Computed values

PET-OMat-S (machine-learned potential) gives orthorhombic Ag4ZnMgSi2S8 (space group Amm2, no. 38) an energy of formation of -0.56 eV per atom. MACE-MPA-0 (machine-learned potential) predicts that tetragonal Hf2CaSrO6 (space group P4/mmm, no. 123) has an energy of formation of -3.46 eV per atom. PBEsol+D3(BJ) predicts that rhombohedral GaHgSbS (space group R3m, no. 160) has a lowest optical phonon at the zone centre (negative if imaginary) of 33.27 cm⁻¹. MACE-MPA-0 (machine-learned potential) gives orthorhombic Ga2CoGd (space group Cmmm, no. 65) a lowest optical phonon at the zone centre (negative if imaginary) of 52.60 cm⁻¹.